DFT results

crystal & symmetry & case & theory & remark & result \\
\hline
polar Pca2₁ phase of HfO$_{2}$ with 18.8 cat.% Sb and compensating vacancies on 4.69% of O sites & - & zero stress, single Hf$_{26}$Sb$_{6}$O$_{61}$ SQS cell, homogeneous polarization switching with polar and spacer layers interchanged & HSE06 on r2SCAN+rVV10 geometries & another path to the same state is lower & theoretical band gap (at the transition state) 3.7 eV \\
InGaZnO$_{4}$ & P2/m & substitutional Tc impurity at the Ga site, ordered cation sublattice, most stable configuration taken separately for each charge state & DD-r2SCAN & the supercell may bias an open shell's anisotropy; not checked against measurements & slope of the formation energy with tensile biaxial strain in the (001) plane (charge 0) -113 meV/%; slope of the formation energy with tensile strain under uniaxial stress along [100] (charge 0) 2 meV/% \\
carbon at the Σ3 (111) coherent twin boundary with a [1$\bar{1}$0] tilt axis in fcc copper & - & interstitial solute, 1.51×10¹⁴ atoms/cm² & LAK + Landauer transport & the same calculation in r2SCAN missed its lab check on pure metals' clean boundaries; the solute hardly binds there; the solute's site lies off the boundary plane; may not be converged & specific resistance added to the clean boundary's 0.205 fΩ m²; specific resistance 0.232 fΩ m²; mean electron reflection probability 20.6 %; Landauer conductance per area 0.8857 ×10¹⁵ S/m² \\
amorphous In-Zn-O with In:Zn = 1:2 & - & In atom (with a share of the trapped electrons; neighbours O at 2.10, 2.30 and 2.33 Å; nearest metal Zn at 2.58 Å; 3.13 Å from the defect) at interstitial H (charge -1; as a hydroxyl; nearest metals Zn at 2.3 Å, Zn at 2.4 Å, Zn at 2.5 Å, In at 2.8 Å and Zn at 3.0 Å) & r²SCAN & such values missed their lab check, which had only other elements; a learned potential made the glass; metals trap two of the electrons, and in HSE06 such forms are almost never as stable as charge +1 & quadrupole coupling C_Q of ¹¹⁵In -501 MHz; field-gradient asymmetry η 0.36 \\
gaseous WOF4(AsH3) & - & name: (arsine)tetrafluorooxotungsten & ωB97X-D3(BJ) & - & smallest F-W-F angle 88 degrees; largest F-W-F angle 157 degrees; F-W-O angle 101 degrees \\
bare amorphous Al2O3 & - & ligand transfer O* + NbF5 → O-NbF4* + F*, which hands F to a top Al atom (originally bonded to 3 O), 1.11 nm² cell & transition-state theory on ωB97M-V//r2SCAN+rVV10 & not checked against measurements; a higher saddle may lie on the way; a ligand has nearly transferred in the adsorbed state; one patch of a glass that a learned potential made; other bonds change too & log10 of the rate constant of crossing the barrier in s⁻¹ (from the adsorbed state, 150 °C) 8.5; log10 of the rate constant of crossing the barrier in s⁻¹ (from the adsorbed state, 250 °C) 9.5; log10 of the rate constant of crossing the barrier in s⁻¹ (from the adsorbed state, 350 °C) 10.2 \\
gas-phase dissociation Si(NMe2)3(OEt) → Si(NMe2)3 + OEt & - & - & PBE0-D3(BJ)//ωB97X-D3(BJ) & not checked against measurements; a structure keeps a stray imaginary mode & bond dissociation energy at 0 K 4.85 eV \\
polar Pca2₁ phase of HfO$_{2}$ with 6.25 cat.% Mg and compensating vacancies on 3.12% of O sites & - & (111) film, equibiaxial strain 0%, one SQS realization, cell contents Hf$_{30}$Mg$_{2}$O$_{62}$ & r2SCAN+rVV10 & - & volume per cation site 33.08 Å³; mean polar displacement of the anions from their fluorite sites 0.250 Å; mean in-plane stress (positive if tensile) 0.1 GPa \\
hydroxylated (010)-oriented β-Ga$_{2}$O$_{3}$ surface with 5.8 × 10¹⁴ terminal and 5.8 × 10¹⁴ bridging OH per cm² & - & band of the bend of OH bonded to Ga (the 2nd highest in wavenumber of 4 such; 2 modes per cell), supercell cross-section 1.4 nm² & r2SCAN+rVV10 & not checked against measurements; noisy force constants & infrared intensity (per cell, field normal to the surface) 47 km/mol \\
a-In–Ga–Zn–O with cation ratio In:Ga:Zn = 3:2:1 & - & O atom (neighbours Ga at 1.83 Å (which has 2 O), Ga at 1.90 Å (4 O), In at 2.12 Å (5 O); 2.72 Å from the defect) at an O vacancy holding one H (charge 0; as H on metal; the missing O was bonded to 2 In and 1 Ga; nearest metals Ga at 1.9 Å, In at 2.0 Å, In at 2.3 Å, Ga at 3.3 Å and Zn at 3.4 Å) & r²SCAN & not checked against measurements; a learned potential made the glass; it may ionize in a larger cell; this form is never the stable one in HSE06 & isotropic ¹⁷O hyperfine coupling -41.6 MHz; principal ¹⁷O hyperfine value (smallest in size) -33.2 MHz; principal ¹⁷O hyperfine value (middle in size) -33.7 MHz; principal ¹⁷O hyperfine value (largest in size) -58.0 MHz \\
gaseous InMe3(OMe2) & - & name: (dimethyl ether)trimethylindium & PBE0-D3(BJ)//ωB97X-D3(BJ) & not checked against measurements & vertical ionization energy 8.27 eV; adiabatic ionization energy 7.30 eV \\
methylated amorphous SiO$_{2}$ with 2.8 × 10¹⁴ Si-CH$_{3}$/cm² and 1.4 × 10¹⁴ OH/cm² (SiOCH model) & - & reaction C4H10O3P* + H2O → BuPO3H2 + OH* at a full inhibitor layer of butylphosphonic acid (bound by BuPO3H2 + OH* → PC4H10O3* + H2O; 0.7 per nm²), 1.45 nm² periodic slab, gas held at 10 Pa & transition-state theory on HSE06-D3(BJ)//r2SCAN+rVV10 & r2SCAN+rVV10 missed its lab check on layers' densities and losses; one patch of a glass that a learned potential made; the products lie above the transition state; the saddle covers only an earlier part of the step; the slab may have a lower form & Arrhenius activation energy of the reaction from the adsorbed state (250 °C) 0.67 eV; log10 of the rate constant of the reaction from the adsorbed state in s⁻¹ (250 °C) 5.5; log10 of the reaction probability per collision (250 °C) -6.4 \\
dissociative electron attachment to gas-phase GeHF yielding GeH⁻ + F & - & - & r2SCAN-D4//ωB97X-D3(BJ) & not checked against measurements & thermochemical threshold energy at 0 K 3.93 eV \\
the gas-phase ion-pair formation e⁻ + AlBrI2 → AlI2⁺ + Br⁻ + e⁻ & - & - & ωB97M-V//ωB97X-D3(BJ) & not checked against measurements & thermochemical threshold energy at 0 K 8.01 eV \\
W(NtBu)2(NMe2)2 adsorbed on TiN(111), with a full layer of NH in the places of the next N & - & molecular adsorbate, areal density 0.68 nm⁻² & r2SCAN+rVV10 & an idealized termination & net Bader charge on the adsorbate 0.00 e; work function change on adsorption -0.02 eV \\
HfSiO4 & I41/amd & Y on Hf's site, in its lowest form at each charge & HSE06 & not checked against measurements & transition level above valence band (0/-1) 0.31 eV; pressure coefficient of the transition level's height above the valence band (0/-1) -5 meV/GPa; pressure coefficient of the transition level's depth below the conduction band (0/-1) 30 meV/GPa \\
gaseous CdH & - & name: cadmium monohydride & binary-encounter-Bethe (BEB) theory on Hartree-Fock orbitals with an ωB97M-V threshold & not checked against measurements & total electron-impact ionization cross section at 8 eV 0.105 Å²; total electron-impact ionization cross section at 10 eV 0.541 Å²; total electron-impact ionization cross section at 12 eV 1.07 Å²; total electron-impact ionization cross section at 15 eV 1.89 Å²; total electron-impact ionization cross section at 20 eV 2.80 Å²; total electron-impact ionization cross section at 30 eV 4.12 Å² \\
PtAl2 & Fm-3m & Cl trapped at a vacancy of Pt, Cl next to 8 Al, including the vacancy's formation, Cl taken from HCl with release of H2, removed Pt referred to the pure element & r²SCAN & not checked against measurements & solution energy (without zero-point energy) 3.05 eV; solution energy (with zero-point energy) 3.02 eV \\
pristine (001) facet of C54-type TiSi$_{2}$ & - & surface Ti atom (bonded to 8 Si, and to O of the adsorbate; level with the adsorbate-free surface's top heavy atom; one of 2 alike) beside intact adsorbed HCOOH, surface concentration Γ = 0.64 nm⁻² & r2SCAN on r2SCAN+rVV10 geometries & the thin slab distorts; the surface is metastable, as it has a lower form & Bader charge of Ti (ground state) 1.29 e; Bader charge of Ti (with the core hole, counting its charge) 0.89 e; range of the initial-state Ti 2p3/2 shifts over the like atoms (highest less lowest) 0.07 eV \\
cristobalite-like GeSe$_{2}$ & I$\bar{4}$2d & substitutional P impurity at the Ge site & DD-RSH-CAM & a further charge may be stable; this method missed its lab check & highest stable charge 1 e; lowest stable charge -1 e \\
Si-alloyed polar Pca2₁ ZrO$_{2}$ with Si on 6.25% of cation sites & - & +1% biaxial strain relative to the polar phase's (111) plane, lowest-energy orientation for this phase, one Zr$_{30}$Si$_{2}$O$_{64}$ SQS cell & LDA & not checked against measurements; the polar phase is strongly distorted; the best-oriented polar phase is strongly distorted & energy relative to the polar Pca21 film 0.0 meV per formula unit \\
LaMgGa & P$\bar{6}$2m & DFT-r2SCAN optimised crystal structure & HSE06 & its Fermi surface is small, so slight doping could change this greatly & product ρλ of resistivity and mean free path (constant mean free path, along a) 280 ×10⁻¹⁶ Ω m²; product ρλ of resistivity and mean free path (constant mean free path, along c) 111 ×10⁻¹⁶ Ω m²; product ρλ of resistivity and mean free path (constant mean free path, from the conductivity's mean over directions) 186 ×10⁻¹⁶ Ω m² \\
gaseous TiI & - & name: titanium monoiodide & PBE0-D3(BJ)//ωB97X-D3(BJ) & the doublet is spin-contaminated, so the true gap may differ much & electronic energy of the doublet relative to the quartet 0.61 eV \\
monoclinic ZrO$_{2}$ & P2$_{1}$/c & substitutional Rh impurity at the Zr site, spin-polarized, total moment 1 μB at charge state -2 and 0 μB at charge state -3 & HISS & one charge is never the lowest (negative U); such values missed their lab check & relaxation energy (charge -2, from the geometry of charge -3) 0.99 eV; Huang Rhys factor (charge -2, from the geometry of charge -3) 25; effective phonon energy (charge -2, along the -2/-3 configuration coordinate) 33 meV; relaxation energy (charge -3, from the geometry of charge -2) 0.94 eV; Huang Rhys factor (charge -3, from the geometry of charge -2) 24; effective phonon energy (charge -3, along the -2/-3 configuration coordinate) 32 meV \\
a-In–Ga–Zn–O with cation ratio In:Ga:Zn = 3:1:2 & - & O atom (bonded to 1 In, 1 Ga and 1 Zn; 3.29 Å from the defect) at an O vacancy holding two H (charge +2; as one H on metal and a hydroxyl; the missing O was bonded to 4 In; nearest metals In at 2.0 Å, In at 2.2 Å, In at 2.3 Å, In at 2.5 Å and Ga at 3.5 Å) & r²SCAN & not checked against measurements; a learned potential made the glass; includes a lasting rearrangement of the glass; without the cell's charged background, about 0.2 eV higher per unit of positive charge; with the core hole its sign may differ & initial-state O 1s binding-energy shift (relative to its element's mean in the defect-free film) 0.33 eV; initial-state O 1s binding-energy shift (relative to the same atom without the defect) -0.10 eV \\
GaN & - & substitutional Al impurity at the Ga site complexed with an interstitial H atom, charge -1, Cs symmetry, local vibrational mode: the 3rd highest of 6 & r²SCAN & - & isotope shift of the harmonic wavenumber (D in place of the defect's H) -344.3 cm-1; harmonic H/D wavenumber ratio (D in place of the defect's H) 1.366 \\
vapor-phase elimination of atomic Br from WO$_{2}$Br to give WO$_{2}$ & - & - & PBE0-D3(BJ)//ωB97X-D3(BJ) & not checked against measurements & bond dissociation energy at 0 K 4.27 eV \\
(CH$_{3}$)$_{3}$CNH$_{2}$(ads) → (CH$_{3}$)$_{3}$CNH(ads) + H(ads) on tetragonal MoSi$_{2}$(110) (Mo/Si termination) & - & - & rev-vdW-DF2 & - & N-H distance in the transition state (breaking bond) 1.50 Å; magnitude of the transition state's imaginary frequency (rigid slab) 1251 cm-1; net Bader charge on the adsorbate in the transition state -0.55 e; zero-point correction to the forward barrier -0.24 eV \\
gas-phase electron-impact dissociative ionization e + Si(SiCl$_{3}$)Cl$_{2}$ → Si(SiCl$_{3}$)Cl⁺ + Cl + 2e & - & - & CCSD(T)//ωB97X-D3(BJ) & not checked against measurements & thermochemical threshold energy at 0 K 11.92 eV \\
adsorbed CHC on Mo(110) with preadsorbed O at 14.3 atoms/nm² & - & cell cross-section 1.12 nm^2 & rev-vdW-DF2 & the surface itself rearranges; the layer rearranges into a higher form than its reference, and a lower one may exist; the search may have missed a lower arrangement of the layer & shortest bond from adsorbate C to surface Mo 2.02 Å; C-C bond length within the adsorbate 1.30 Å; C-H bond length within the adsorbate 1.09 Å \\
HfZrO$_{4}$ & Pc & substitutional La impurity at the Hf site, polar orthorhombic phase, Hf and Zr in alternate (001) planes, charge +1, spin 1, about C1 symmetry, nucleus: La with 8 O at 2.29 to 3.04 Å, part of the defect, 4.7 Å from the atom with the most spin & HSE06 & a lower, rearranged state exists; the defect's images may have set the spin's place; the isotropic part lacks core polarization & isotropic ¹³⁹La hyperfine coupling a 70.4 MHz; axial ¹³⁹La hyperfine coupling b (A∥ = a + 2b) 21.7 MHz \\
2H-MoS2 & P63/mmc & C on Mo's site & DD-RSH-CAM & - & emission width at 300 K (electron capture at charge 0) 0.16 eV \\